{"compound": "hexagonal Ti2WB2C2(10-13) slab", "space_group": "P-6m2", "method": "r²SCAN", "γ_surf [J/m2]": 2.54}